{"formula": "HfO2(-111) (monoclinic, hydroxylated, terminal OH 2.3/nm², bridging OH 2.3/nm²)", "case": "reaction O-H* + RuCp2 → O-Ru(C5H5)* + CpH (RuCp2 = bis(cyclopentadienyl)ruthenium), 1.31 nm² of surface per supercell", "xc": "rev-vdW-DF2//r2SCAN+rVV10", "remark": "not checked against measurements; the reference surface relaxed to a lower form", "E(adsorbed products) − E(separated reactants) [eV]": 0.70, "reaction energy to the fully separated products, referenced to the separated reactants [eV]": 2.11, "net reaction energy with reactants and products at infinite separation and the surface annealed [eV]": 0.90, "ΔE_des (gaseous product) [eV]": 1.41}
{"formula": "amorphous SiO2 with 4.1 OH per nm²", "case": "dicarbonyl(cyclopentadienyl)cobalt adsorbed on a full inhibitor layer of acetic acid (bound by AcOH + OH* → C2H3O2* + H2O; 3.4 per nm²), 1.45 nm² cell, gas at 10 Pa", "xc": "transition-state theory on optB88-vdW//r2SCAN+rVV10", "remark": "not checked against measurements; one patch of a glass that a learned potential made; the slab has a lower form; with estimated vibrations", "log10 of the equilibrium fractional coverage by the intact molecule at 250 °C, ignoring reactions": -6.1}
{"formula": "clean TiN(100)", "case": "reaction Mn(EtCp)2 → Mn(EtCp)* + EtCp* (Mn(EtCp)2 = bis(ethylcyclopentadienyl)manganese), 1.16 nm² of surface per supercell", "xc": "RPBE//r2SCAN+rVV10", "remark": "r2SCAN+rVV10 missed its lab check on barriers; a higher saddle may lie on the way; a lower path may exist; a structure isn't fully relaxed; crowded by its periodic images; the adsorbed molecule has a nearly broken bond", "barrier height measured from the adsorbed state [eV]": -0.02}
{"formula": "clean (110) facet of W", "case": "methoxo(methyl)bis(methylcyclopentadienyl)hafnium adsorbed on a full inhibitor layer of aniline (bound by aniline → C6H6N* + ½ H2; 2.7 per nm²), 10 Pa gas pressure, 1.48 nm² cell", "xc": "transition-state theory on rev-vdW-DF2//r2SCAN+rVV10", "remark": "not checked against measurements; with estimated vibrations", "log10 of the equilibrium fractional coverage by the intact molecule at 250 °C, ignoring reactions": -7.5}